Computed values

InGaZnO4 (amorphous), O atom (bonded to 1 In, 1 Ga and 1 Zn; 2.93 Å from the defect) at interstitial H (charge -1; as H on metal; nearest metals Ga at 1.7 Å, Zn at 1.8 Å, Ga at 2.9 Å, Zn at 2.9 Å and Ga at 3.2 Å) by HSE06 on r2SCAN geometries (remark: such values missed their lab check; a learned potential made the glass; usually not the lowest form at this charge) -> ¹⁷O quadrupole coupling C_Q (eQV_zz/h) 6.00 MHz